DFT results

Rb3PaPu2S6 (space group C2/m, monoclinic)
functional: r²SCAN+rVV10
number of electrons in occupied 5f states per Pu atom: 5.5
normalized first moment of the occupied Pu 5f projected density of states about EF: -0.92 eV
number of electrons in occupied 3p states per S atom: 4.7
normalized first moment of the occupied S 3p projected density of states about EF: -3.92 eV

C12H12Cl4N10Zn (space group P-1, triclinic)
functional: r²SCAN+rVV10
number of electrons in occupied 3d states per Zn atom: 10
occupied Zn 3d band center relative to the valence band maximum: -4.47 eV
number of electrons in occupied 2p states per C atom: 2.7
occupied C 2p band center relative to the valence band maximum: -5.12 eV
number of electrons in occupied 2p states per N atom: 3.3
occupied N 2p band center relative to the valence band maximum: -4.95 eV

Ba3Cu (space group P4/mmm, tetragonal)
functional: r²SCAN
number of electrons in occupied 5p states per Ba atom: 6.0
normalized first moment of the occupied Ba 5p projected density of states about EF: -14.50 eV
number of electrons in occupied 3d states per Cu atom: 9.9
normalized first moment of the occupied Cu 3d projected density of states about EF: -2.61 eV

La2NiPdC (space group P4/mmm, tetragonal)
functional: r²SCAN
number of electrons in occupied 5d states per La atom: 2.0
normalized first moment of the occupied La 5d projected density of states about EF: -2.40 eV
number of electrons in occupied 4f states per La atom: 0.2
normalized first moment of the occupied La 4f projected density of states about EF: -2.12 eV
number of electrons in occupied 3d states per Ni atom: 8.6
normalized first moment of the occupied Ni 3d projected density of states about EF: -2.47 eV

La2Fe14C (space group P42/mnm, tetragonal)
functional: r²SCAN
number of electrons in occupied 2p states per C atom: 3.6
normalized first moment of the occupied C 2p projected density of states about EF: -4.58 eV

Ca6N2Te3 (space group I4/mmm, tetragonal)
functional: r²SCAN+rVV10
number of electrons in occupied 2p states per N atom: 4.9
occupied N 2p band center relative to the valence band maximum: -0.76 eV
number of electrons in occupied 5s states per Te atom: 1.8
occupied Te 5s band center relative to the valence band maximum: -11.02 eV
number of electrons in occupied 5p states per Te atom: 5.3
occupied Te 5p band center relative to the valence band maximum: -2.66 eV

Ba2NiIr (space group R3m)
functional: r²SCAN+rVV10
number of electrons in occupied 5p states per Ba atom: 6.0
normalized first moment of the occupied Ba 5p projected density of states about EF: -13.72 eV
number of electrons in occupied 3d states per Ni atom: 8.9
normalized first moment of the occupied Ni 3d projected density of states about EF: -1.63 eV
number of electrons in occupied 5d states per Ir atom: 8.5
normalized first moment of the occupied Ir 5d projected density of states about EF: -2.22 eV

In2Se3 (indium(III) selenide) (space group I41/amd, tetragonal)
functional: r²SCAN+rVV10
number of electrons in occupied 5s states per In atom: 1.0
occupied In 5s band center relative to the valence band maximum: -5.67 eV
number of electrons in occupied 5p states per In atom: 1.6
number of electrons in occupied 4p states per Se atom: 4.5
occupied Se 4p band center relative to the valence band maximum: -2.05 eV

C5H5CuN3O6 (space group C2/c, monoclinic)
functional: r²SCAN+rVV10
number of electrons in occupied 3d states per Cu atom: 9.2
occupied Cu 3d band center relative to the valence band maximum: -2.11 eV
number of electrons in occupied 2p states per C atom: 2.2
occupied C 2p band center relative to the valence band maximum: -5.84 eV
number of electrons in occupied 2p states per O atom: 4.7
occupied O 2p band center relative to the valence band maximum: -3.83 eV

Na2TlYF8 (space group Pmmm, orthorhombic)
functional: r²SCAN
number of electrons in occupied 6s states per Tl atom: 0.6
occupied Tl 6s band center relative to the valence band maximum: -4.57 eV
number of electrons in occupied 6p states per Tl atom: 0.5
occupied Tl 6p band center relative to the valence band maximum: -2.56 eV
number of electrons in occupied 4d states per Y atom: 0.9
occupied Y 4d band center relative to the valence band maximum: -2.34 eV

FeCo5 (space group Cmmm)
functional: r²SCAN
number of electrons in occupied 3d states per Fe atom: 6.7
normalized first moment of the occupied Fe 3d projected density of states about EF: -3.39 eV
number of electrons in occupied 3d states per Co atom: 7.7
normalized first moment of the occupied Co 3d projected density of states about EF: -3.21 eV

Zn17Al2 (space group R-3m)
functional: r²SCAN
number of electrons in occupied 3d states per Zn atom: 10
normalized first moment of the occupied Zn 3d projected density of states about EF: -7.99 eV
number of electrons in occupied 3p states per Al atom: 3.1
normalized first moment of the occupied Al 3p projected density of states about EF: -3.97 eV